DFT results

## tetragonal rutile VO<sub>2</sub>, chromium substitutional on vanadium (Cr<sub>V</sub>), 1 in 8
PBE results
remark: doubtful
substitution energy E<sub>sub</sub>: 1.19 eV